First-principles data

r2SCAN+rVV10 run on Li2CeBr2Cl4 in C2/m finished: net magnetization = 0.00 μ_B/atom